Simulation summary

formula	space group	system	functional	formation energy [eV per atom]
Ga0.9Sc0.1TaO4	P2/c	random alloy	r²SCAN	-2.76